Simulation summary

According to PET-OMat-S (machine-learned potential), NbAsI in No. 8 (-4.5% uniaxial strain along [100], other dimensions held) has an energy relative to the unstrained cell of 13.33 meV/atom and a uniaxial stress, positive in tension of -3.508 GPa.